DFT results

PBE run on Ga1 In1 S3 (space group R3c) finished: hole mass (harmonic mean over directions) = 0.630 m_e
HSE06 run on Sb6 Se2 Te7 (space group C2/m), two-dimensional (2D) nanosheet, 1-layer finished: electron affinity = 4.3 eV